First-principles data

aqueous cleavage of the Si-O bond of Si(OH)3-OC2H5 (a cluster model of deposited SiO2) by HF, 3 further explicit waters, etchant at 1 mol/L, an alternative to the lowest path found, associative path
functional: PBE0-D3(BJ)/SMD//B3LYP-D4
remark: this method missed its lab check
largest free energy barrier at 25 °C measured from the reactants or any preceding minimum: 67.9 kJ/mol